Computed values

compound & space group & theory & remark & formation energy from the elements [eV atom⁻¹] \\
\hline
Ti$_{3}$Ru & Immm, orthorhombic & RPA@r2SCAN & - & -0.4 \\
Ta$_{2}$WSi$_{2}$ & P4/mbm, tetragonal & vdW-DF-C09 & - & -0.4 \\
MgCdSn$_{2}$Sb$_{4}$ & I$\bar{4}$, tetragonal & PBEsol+D3(BJ) & - & 0.0 \\
YZnCuSi2 & I-4m2 & DFT-HSE06 & - & -0.5 \\
SbB$_{3}$N$_{4}$ & P$\bar{4}$m2, tetragonal & RPA@r2SCAN & - & -0.4 \\
Sr$_{4}$SbBiO & I4mm, tetragonal & optPBE-vdW & - & -1.7 \\
TaRuIrAl & Pmmm, orthorhombic & DFT-HSE06 & doubtful: it includes the strain energy of another functional's geometry & -0.8 \\
In$_{2}$Al$_{5}$Sb$_{7}$ & R3m, rhombohedral & DFT (LDA) & doubtful: it includes the strain energy of another functional's geometry & -0.1 \\